Computed values

Calculations on Sr2BiIrO6 (R-3) with r²SCAN yield an elastic constant C11 of 221 GPa, an elastic constant C12 of 120 GPa, an elastic constant C13 of 89.2 GPa, an elastic constant C33 of 174 GPa, an elastic constant C44 of 32.3 GPa and an elastic constant C14 of -17.4 GPa. With r2SCAN+rVV10, we obtain for AgGaGeTe4 (I-4) an elastic constant C11 of 48.1 GPa, an elastic constant C12 of 22.4 GPa, an elastic constant C13 of 28.7 GPa, an elastic constant C33 of 52.0 GPa, an elastic constant C44 of 26.1 GPa and an elastic constant C66 of 24.8 GPa. With r2SCAN+rVV10, we obtain for Y2OI3 (C2/m) an elastic constant C11 of 23.4 GPa, an elastic constant C12 of 7.6 GPa, an elastic constant C13 of 9.7 GPa, an elastic constant C22 of 87.2 GPa, an elastic constant C23 of 10.1 GPa and an elastic constant C33 of 25.7 GPa. With r2SCAN+rVV10, we obtain for C4H6N4O (P2_1/c) an elastic constant C46 of 0.1 GPa. Calculations on Er4Pt9Al24 (P-1) with r²SCAN yield an elastic constant C11 of 268 GPa, an elastic constant C12 of 97.3 GPa, an elastic constant C13 of 62.7 GPa, an elastic constant C22 of 267 GPa, an elastic constant C23 of 65.3 GPa and an elastic constant C33 of 249 GPa. Calculations on CaSc2ZrO6 (R3) with r²SCAN yield an elastic constant C15 of 7.7 GPa. With r²SCAN, we obtain for Sr3IrZn3 (C2/m) an elastic constant C46 of 1.3 GPa. With r²SCAN, we obtain for AgCoS2 (R-3m) an elastic constant C11 of 164 GPa, an elastic constant C12 of 50.1 GPa, an elastic constant C13 of 55.0 GPa, an elastic constant C33 of 283 GPa, an elastic constant C44 of 10.9 GPa and an elastic constant C14 of 0.2 GPa.